Computed values

| Compound | Case | Method | Remark | Result |
|---|---|---|---|---|
| S substituting for Al at the coincidence interface of IrAl(110) with O-terminated α-quartz SiO2(0001) | one solute atom per 1.27 nm², matched at 10:6 surface cells, rotated by 0°, SiO2 strained by 1.4% and -0.6% | RPBE | the same calculation in r2SCAN missed its lab check; an idealized interface, with no sites tried inside the SiO2; the partner has distorted; the conductor would break within itself first; the fracture surfaces are metastable; the bare oxygen-rich face may have a lower form | change in Griffith work of interfacial separation per solute atom (Rice-Wang, negative if embrittling), solute on the IrAl fracture surface -2.94 eV |
| the aqueous cleavage of the Si-N bond of Si(OSiH3)(NH2)2-NHSiH3 (a cluster model of silicon oxynitride) by H3PO4 with H3O⁺ | 3 further explicit waters, etchant at 1 mol/L, its parts already together, an alternative to the lowest path found, associative path | r²SCAN-D4/SMD//B3LYP-D4 | this method missed its lab check; ωB97M-V's Si-N barriers are far below those from measured etch rates | Gibbs free energy barrier at 25 °C (largest rise from the reactants or any preceding minimum) 40.1 kJ mol⁻¹ |
| second activated complex formed as HF splits the zinc–selenium bond of Zn(OH)(H2O)2-SeH (a cluster mimicking ZnSe) in aqueous solution | 3 further explicit waters, etchant at 1 mol/L, a path on which the metal first binds the new group; at this point: Zn-Se breaks | ωB97M-V/SMD//B3LYP-D4 | - | Wiberg index of the scissile Zn–Se bond to the leaving group 0.06; IAO-derived charge of the zinc center 1.57 e; leaving Se atom charge (IAO) -0.87 e |
| hydroxylated w-ZnO(0001) with a bridging OH coverage of 5.6 nm⁻² | surface Zn atom (bonded to 3 O, and to N of the adsorbate; 1.1 Å below the adsorbate-free surface's top heavy atom) beside the adsorbed product of the step O-H* + Ga(NMe2)3 → O-Ga(NMe2)2* + HNMe2, areal coverage of 0.92 per square nanometer | HSE06 ΔSCF on r²SCAN+rVV10 geometries | its lab check passed, but had no case like this; the slab has an unscreened polarization field; the slab's own field lowers the top's lines by roughly 0.2 eV against the substrate's; the product may have lower forms; less sure, as electrons probably drifted into a level that the hole pulls down | Zn 2p3/2 core-level shift with respect to the substrate line 0.32 eV |
| gaseous InMe2(iBu) | name: isobutyldimethylindium | G0W0@ωB97X-D3(BJ)//ωB97X-D3(BJ) | not checked against measurements | IE of occupied level 2, numbered from the top with degenerate levels merged 9.1 eV; IE of occupied level 3, numbered from the top with degenerate levels merged 11.6 eV; IE of occupied level 4, numbered from the top with degenerate levels merged 12.1 eV; IE of occupied level 5, numbered from the top with degenerate levels merged 12.7 eV; IE of occupied level 6, numbered from the top with degenerate levels merged 12.9 eV; IE of occupied level 7, numbered from the top with degenerate levels merged 13.5 eV |
| monoclinic Ga2O3 | Ca_Ga–Li_i center, charge +1, spin 1/2, on the Ga site with 6 O at a mean 2.00 Å, about C1 symmetry, nucleus: O with 3 Ga at 1.86 to 1.95 Å, 2.77 Å from the atom with the most spin | HSE | - | local p-channel spin population (PAW-sphere projection) 0.034 electrons |
| amorphous In-Ga-Zn oxide (In:Ga:Zn = 5:1:6) | metal atom (of those within 4 Å) whose 1s level changes most at an O vacancy (charge +2) | LAK on r²SCAN geometries | such values missed their lab check, which had only other elements; a learned potential made the glass; some sites aren't minima in HSE06; some sites include a lasting rearrangement of the glass | average absolute ¹¹⁵In quadrupole coupling constant C_Q over 14 sites occupied by In 285 MHz; min. absolute ¹¹⁵In QCC (C_Q, 14 In sites) 73 MHz; upper end of the range of ¹¹⁵In C_Q magnitudes at 14 indium sites 583 MHz; 1σ variation over 14 In sites in the unsigned ¹¹⁵In NMR quadrupolar coupling C_Q 124 MHz; mean abs(C_Q) of ¹¹⁵In bonded to 4 O (7 sites) 330 MHz; mean abs(C_Q) of ¹¹⁵In bonded to 5 O (6 sites) 238 MHz |
| bulk diffusion of Te in Rh | - | GGA-PBEsol | the same calculation in r2SCAN missed its lab check | Q = E_f + Em (E_f = 0 if no defect must form) 3.51 eV |